N2H4(ad) → 2 NH2(ad) on Ru(0001) (CH2CHCHCH2 precoverage: 2.0 nm⁻²), 1.02 nm² cell | rev-vdW-DF2 (remark: this method missed its lab check on clean surfaces' barriers; any barrier to entering the layer is left out) | saddle-point energy with respect to the gaseous reactant: -0.81 eV